DFT results

HfAgGe [I4/mmm] by DFT (PBEsol) => lattice constant a 3.851 Å, lattice constant c 14.27 Å
tetragonal vanadium tantalum carbide VTaC2 [P4/mmm, no. 123], O_C (next to 4 Ta and 2 V), on 1 of 16 sublattice sites by DFT (PBEsol) => lattice constant a 3.053 Å, lattice constant c 4.312 Å, mean distance from the doped site to its 6 nearest neighbours 2.278 Å, change in volume per atom 0.235 %
orthorhombic tantalum titanium silicide TaTi3Si4 [Pmmm, no. 47] by DFT (PBEsol) => lattice constant a 3.555 Å, lattice constant b 4.316 Å, lattice constant c 7.558 Å
PtNiGeSi [Pm] by DFT (PBE) => lattice constant a 5.429 Å, lattice constant b 3.582 Å, lattice constant c 6.001 Å
ZnHgSSe [P3m1] by DFT (PBE) => lattice constant a 4.136 Å, lattice constant c 6.801 Å, density 6.214 g/cm³, mean distance to the nearest neighbour 2.449 Å, shortest distance between two atoms 2.348 Å
monoclinic Sn3N2P2 [P21/m, no. 11], S_P (5-fold site), on 1 of 8 sublattice sites by DFT (PBEsol) => lattice constant a 8.237 Å, lattice constant b 3.933 Å, lattice constant c 9.374 Å, mean distance from the doped site to its 5 nearest neighbours 2.774 Å, change in volume per atom 1.157 %
monoclinic ordered Si0.5Ge0.5 [Cm, no. 8], Bi_Ge (site 5 of 5), on 1 of 15 sublattice sites by DFT (PBEsol) => lattice constant a 6.889 Å, lattice constant b 3.964 Å, lattice constant c 16.25 Å, mean distance from the doped site to its 4 nearest neighbours 2.661 Å, change in volume per atom 2.399 %
cubic ZrBaO3, Li_Ba, on 1 of 7 sublattice sites by DFT-LDA => lattice constant a 4.154 Å, change in volume per atom -0.458 %